Relaxed structures from a DFT study of NH2NH adsorbed on Rh(111) precovered with 1.3 hfac per nm²

They can include metastable forms and reference structures, such as a clean host or a free molecule. Learned potentials proposed many of the starting structures, and made any amorphous part.

A slab (C10F12H5N2O4Rh100), relaxed in rev-vdW-DF2 with the first 50 atoms held:
133
Lattice="13.4753 0 0 -6.7377 11.67 0 0 0 25" pbc="T T F"
Rh 0 1.556 6
Rh 2.695 1.556 6
Rh 5.39 1.556 6
Rh 8.085 1.556 6
Rh 10.78 1.556 6
Rh -1.347 3.89 6
Rh 1.348 3.89 6
Rh 4.043 3.89 6
Rh 6.738 3.89 6
Rh 9.433 3.89 6
Rh -2.695 6.224 6
Rh 0 6.224 6
Rh 2.695 6.224 6
Rh 5.39 6.224 6
Rh 8.085 6.224 6
Rh -4.043 8.558 6
Rh -1.347 8.558 6
Rh 1.348 8.558 6
Rh 4.043 8.558 6
Rh 6.738 8.558 6
Rh -5.39 10.892 6
Rh -2.695 10.892 6
Rh 0 10.892 6
Rh 2.695 10.892 6
Rh 5.39 10.892 6
Rh 1.348 0.778 8.2
Rh 4.043 0.778 8.2
Rh 6.738 0.778 8.2
Rh 9.433 0.778 8.2
Rh 12.128 0.778 8.2
Rh 0 3.112 8.2
Rh 2.695 3.112 8.2
Rh 5.39 3.112 8.2
Rh 8.085 3.112 8.2
Rh 10.78 3.112 8.2
Rh -1.347 5.446 8.2
Rh 1.348 5.446 8.2
Rh 4.043 5.446 8.2
Rh 6.738 5.446 8.2
Rh 9.433 5.446 8.2
Rh -2.695 7.78 8.2
Rh 0 7.78 8.2
Rh 2.695 7.78 8.2
Rh 5.39 7.78 8.2
Rh 8.085 7.78 8.2
Rh -4.043 10.114 8.2
Rh -1.347 10.114 8.2
Rh 1.348 10.114 8.2
Rh 4.043 10.114 8.2
Rh 6.738 10.114 8.2
Rh 1.348 6.995 10.349
Rh -0.004 9.338 10.342
Rh 2.701 9.338 10.343
Rh 0.001 0.025 10.377
Rh 2.695 0.025 10.373
Rh 5.388 0.007 10.361
Rh 10.784 0.006 10.359
Rh 1.347 2.327 10.417
Rh 4.048 2.328 10.369
Rh 6.724 2.318 10.396
Rh 9.448 2.316 10.393
Rh 12.126 2.329 10.372
Rh -2.691 4.669 10.355
Rh -0.003 4.663 10.354
Rh 2.698 4.663 10.354
Rh 5.388 4.669 10.352
Rh 8.086 4.655 10.355
Rh -4.036 7.004 10.357
Rh -1.332 7.021 10.432
Rh 4.024 7.021 10.432
Rh 6.731 7.003 10.356
Rh -5.388 9.348 10.352
Rh -2.695 9.338 10.355
Rh 5.39 9.339 10.355
Rh 1.347 11.662 10.42
Rh 8.086 1.562 12.53
Rh -1.389 3.913 12.501
Rh 1.346 3.856 12.534
Rh 4.084 3.917 12.496
Rh 6.752 3.908 12.53
Rh 9.42 3.909 12.528
Rh -2.693 6.232 12.531
Rh 5.39 6.235 12.528
Rh 8.084 6.21 12.529
Rh -4.065 8.533 12.518
Rh 6.758 8.537 12.517
Rh 1.345 8.556 12.486
Rh -5.391 10.866 12.519
Rh 0.031 10.861 12.538
Rh 2.66 10.861 12.544
Rh -0.011 1.549 12.586
Rh 2.708 1.549 12.579
Rh 0.017 6.235 12.621
Rh 2.675 6.234 12.618
Rh -1.341 8.576 12.595
Rh 4.036 8.573 12.601
Rh -2.74 10.863 12.559
Rh 5.429 10.867 12.554
Rh 10.777 1.55 12.764
Rh 5.394 1.551 12.76
N 1.346 5.904 14.194
O -0.874 9.962 14.259
O 3.568 9.96 14.259
N 1.345 4.5 14.533
C -1.954 10.823 14.473
C 4.65 10.82 14.472
O -0.427 1.773 14.581
O 3.122 1.779 14.574
C 5.264 0.56 14.669
C 10.906 0.556 14.673
C 4.432 1.729 14.764
C 11.738 1.724 14.77
H 0.495 4.214 15.039
H 2.194 4.212 15.04
H 1.346 6.51 15.025
H 6.24 0.627 15.168
H 9.93 0.62 15.17
F -1.66 4.038 15.422
F 4.353 4.043 15.418
F -3.149 8.959 15.403
F 5.845 8.952 15.396
C -2.836 10.266 15.6
C 5.534 10.26 15.596
C 4.922 2.831 15.714
C 11.248 2.826 15.72
F 6.259 3.004 15.713
F 9.911 2.997 15.721
F 6.684 10.939 15.744
F -3.984 10.948 15.752
F -2.163 10.332 16.783
F 4.866 10.325 16.782
F 4.547 2.535 16.981
F 11.626 2.531 16.986

A slab (C10F12H5N2O4Rh100), relaxed in rev-vdW-DF2 with the first 50 atoms held:
133
Lattice="13.4753 0 0 -6.7377 11.67 0 0 0 25" pbc="T T F"
Rh 0 1.556 6
Rh 2.695 1.556 6
Rh 5.39 1.556 6
Rh 8.085 1.556 6
Rh 10.78 1.556 6
Rh -1.347 3.89 6
Rh 1.348 3.89 6
Rh 4.043 3.89 6
Rh 6.738 3.89 6
Rh 9.433 3.89 6
Rh -2.695 6.224 6
Rh 0 6.224 6
Rh 2.695 6.224 6
Rh 5.39 6.224 6
Rh 8.085 6.224 6
Rh -4.043 8.558 6
Rh -1.347 8.558 6
Rh 1.348 8.558 6
Rh 4.043 8.558 6
Rh 6.738 8.558 6
Rh -5.39 10.892 6
Rh -2.695 10.892 6
Rh 0 10.892 6
Rh 2.695 10.892 6
Rh 5.39 10.892 6
Rh 1.348 0.778 8.2
Rh 4.043 0.778 8.2
Rh 6.738 0.778 8.2
Rh 9.433 0.778 8.2
Rh 12.128 0.778 8.2
Rh 0 3.112 8.2
Rh 2.695 3.112 8.2
Rh 5.39 3.112 8.2
Rh 8.085 3.112 8.2
Rh 10.78 3.112 8.2
Rh -1.347 5.446 8.2
Rh 1.348 5.446 8.2
Rh 4.043 5.446 8.2
Rh 6.738 5.446 8.2
Rh 9.433 5.446 8.2
Rh -2.695 7.78 8.2
Rh 0 7.78 8.2
Rh 2.695 7.78 8.2
Rh 5.39 7.78 8.2
Rh 8.085 7.78 8.2
Rh -4.043 10.114 8.2
Rh -1.347 10.114 8.2
Rh 1.348 10.114 8.2
Rh 4.043 10.114 8.2
Rh 6.738 10.114 8.2
Rh 2.688 0 10.35
Rh 6.736 2.338 10.35
Rh 2.693 4.676 10.333
Rh -1.353 6.995 10.343
Rh -2.706 9.33 10.345
Rh 5.386 0.003 10.35
Rh 8.093 -0.001 10.352
Rh -1.33 2.319 10.391
Rh 4.012 2.331 10.41
Rh 9.442 2.342 10.384
Rh 1.347 2.35 10.369
Rh -0.006 4.67 10.354
Rh 5.383 4.667 10.373
Rh 8.083 4.673 10.369
Rh 10.761 4.655 10.369
Rh 1.348 7.006 10.358
Rh 4.036 6.999 10.385
Rh 6.753 6.997 10.417
Rh 9.425 6.995 10.362
Rh -0.032 9.321 10.397
Rh 2.695 9.335 10.355
Rh 5.397 9.332 10.381
Rh 8.076 9.31 10.4
Rh 4.069 11.652 10.394
Rh 6.74 11.663 10.366
Rh 5.398 1.549 12.52
Rh 8.079 1.538 12.52
Rh 10.783 1.553 12.523
Rh -1.352 3.91 12.519
Rh 6.728 3.873 12.51
Rh -2.659 6.209 12.547
Rh 5.395 6.231 12.517
Rh -0.014 6.257 12.488
Rh -4.025 8.627 12.537
Rh 1.331 8.577 12.525
Rh 3.999 8.552 12.525
Rh -2.662 10.936 12.504
Rh 0.013 10.909 12.527
Rh 2.685 10.899 12.528
Rh 2.667 1.556 12.584
Rh 0.004 1.654 12.559
Rh 4.082 3.88 12.582
Rh 9.437 3.877 12.589
Rh 1.358 3.961 12.577
Rh 2.7 6.232 12.616
Rh -1.372 8.574 12.6
Rh 6.743 8.567 12.576
Rh -5.361 10.897 12.555
Rh 8.103 6.213 12.752
Rh 5.399 10.911 12.773
N 2.215 4.96 14.178
O 1.263 1.313 14.263
O -2.788 8.279 14.255
C -3 6.915 14.467
C -5.68 11.612 14.477
N 3.403 4.233 14.573
O 9.118 4.173 14.578
O 6.454 8.868 14.57
C 9.016 6.625 14.666
C 6.338 11.316 14.68
C 8.456 5.304 14.758
C 5.781 9.994 14.761
H 1.658 5.266 14.987
H 3.158 3.371 15.08
H 4.038 4.819 15.133
H 8.446 7.435 15.139
H 12.515 0.446 15.18
F 6.541 3.995 15.39
F -0.776 6.846 15.387
F 3.844 8.707 15.353
F -3.447 11.455 15.357
C -2.06 6.425 15.583
C -4.751 11.165 15.617
F -2.023 5.084 15.705
C 7.25 5.122 15.693
F 6.374 6.156 15.669
C 4.58 9.8 15.697
F 3.745 10.863 15.731
F -4.832 9.853 15.894
F 1.663 0.169 16.758
F -2.455 6.932 16.779
F 7.679 4.984 16.967
F 5.025 9.59 16.96

A slab (C10F12H5N2O4Rh100), relaxed in rev-vdW-DF2 with the first 50 atoms held:
133
Lattice="13.4753 0 0 -6.7377 11.67 0 0 0 25" pbc="T T F"
Rh 0 1.556 6
Rh 2.695 1.556 6
Rh 5.39 1.556 6
Rh 8.085 1.556 6
Rh 10.78 1.556 6
Rh -1.347 3.89 6
Rh 1.348 3.89 6
Rh 4.043 3.89 6
Rh 6.738 3.89 6
Rh 9.433 3.89 6
Rh -2.695 6.224 6
Rh 0 6.224 6
Rh 2.695 6.224 6
Rh 5.39 6.224 6
Rh 8.085 6.224 6
Rh -4.043 8.558 6
Rh -1.347 8.558 6
Rh 1.348 8.558 6
Rh 4.043 8.558 6
Rh 6.738 8.558 6
Rh -5.39 10.892 6
Rh -2.695 10.892 6
Rh 0 10.892 6
Rh 2.695 10.892 6
Rh 5.39 10.892 6
Rh 1.348 0.778 8.2
Rh 4.043 0.778 8.2
Rh 6.738 0.778 8.2
Rh 9.433 0.778 8.2
Rh 12.128 0.778 8.2
Rh 0 3.112 8.2
Rh 2.695 3.112 8.2
Rh 5.39 3.112 8.2
Rh 8.085 3.112 8.2
Rh 10.78 3.112 8.2
Rh -1.347 5.446 8.2
Rh 1.348 5.446 8.2
Rh 4.043 5.446 8.2
Rh 6.738 5.446 8.2
Rh 9.433 5.446 8.2
Rh -2.695 7.78 8.2
Rh 0 7.78 8.2
Rh 2.695 7.78 8.2
Rh 5.39 7.78 8.2
Rh 8.085 7.78 8.2
Rh -4.043 10.114 8.2
Rh -1.347 10.114 8.2
Rh 1.348 10.114 8.2
Rh 4.043 10.114 8.2
Rh 6.738 10.114 8.2
Rh 10.788 0.002 10.345
Rh 1.337 2.332 10.333
Rh 5.392 4.664 10.345
Rh 1.343 7.003 10.349
Rh 4.042 7.001 10.349
Rh 2.696 0.002 10.361
Rh 4.047 2.324 10.363
Rh 6.756 2.319 10.374
Rh 9.431 2.33 10.373
Rh 12.12 2.318 10.382
Rh -0.003 4.66 10.363
Rh 2.675 4.654 10.375
Rh 8.083 4.682 10.378
Rh 10.778 4.663 10.351
Rh -1.351 7.005 10.357
Rh 6.74 7.013 10.371
Rh 9.413 6.997 10.372
Rh -2.696 9.332 10.356
Rh 2.702 9.336 10.354
Rh 5.416 9.333 10.409
Rh 8.082 9.337 10.362
Rh 0 9.355 10.386
Rh -1.355 11.643 10.425
Rh 1.359 11.666 10.382
Rh 6.733 11.661 10.438
Rh 2.745 1.589 12.54
Rh 5.385 1.588 12.51
Rh -1.383 3.927 12.515
Rh 4.062 3.918 12.503
Rh 6.73 3.901 12.518
Rh 9.435 3.922 12.514
Rh -2.68 6.235 12.519
Rh -0.001 6.23 12.527
Rh 2.677 6.209 12.524
Rh 5.359 6.214 12.51
Rh -1.327 8.546 12.523
Rh 1.352 8.528 12.518
Rh 4.024 8.512 12.51
Rh 2.721 10.848 12.499
Rh -5.391 10.94 12.533
Rh 0.016 1.597 12.591
Rh 10.778 1.598 12.626
Rh 1.341 3.891 12.618
Rh 8.084 6.223 12.584
Rh -4.004 8.543 12.564
Rh -2.716 10.886 12.594
Rh 0.03 10.904 12.63
Rh 5.369 10.925 12.58
Rh 8.073 1.597 12.701
Rh 6.744 8.559 12.759
N 0.898 2.602 14.178
O -4.191 10.633 14.277
O 3.702 11.1 14.321
C 10.36 0.774 14.548
N 2.105 1.892 14.537
C -4.372 9.259 14.48
O 7.759 6.496 14.576
O 0.632 11.243 14.578
C 7.704 0.85 14.705
C 9.039 1.432 14.658
C 7.651 8.945 14.68
C 7.097 7.623 14.764
H 1.912 0.99 15.005
H 0.35 2.885 15.001
H 9.104 2.42 15.126
H 2.734 2.477 15.104
H 7.079 9.741 15.175
F 5.416 1.381 15.268
F 5.147 6.346 15.337
F -2.154 9.225 15.396
F 12.526 0.571 15.585
C 6.719 1.616 15.612
F 6.895 2.96 15.605
C -3.425 8.796 15.6
C 11.315 1.177 15.684
F 11.537 2.521 15.734
C 5.874 7.444 15.679
F -3.39 7.459 15.749
F 5.04 8.509 15.673
F -3.831 9.327 16.789
F 10.798 0.822 16.884
F 6.861 1.196 16.888
F 6.291 7.259 16.954
